Calculated properties

| crystal | symmetry | method | volume per atom [Å³/atom] |
|---|---|---|---|
| YCu₃O₆ | C2/c | DFT (r2SCAN) | 11.3 |
| Ba₅Zr₂P₃ | P2/m | DFT (r2SCAN) | 41.6 |
| TiCrB₂ | Pmc2₁ | DFT (r2SCAN) | 9.3 |
| Ti₂FeRu₅B₂ | P4/mbm | DFT (r2SCAN) | 12.3 |